ZrIrCuAl(110) surface (F-43m), 8.9 Å film by PBEsol => surface energy 1.76 J/m2
ScNi2Ge3 (I4/mmm), (101) surface, 7.7 Å film by PET-OMat-S (machine-learned potential) => surface energy 1.29 J/m2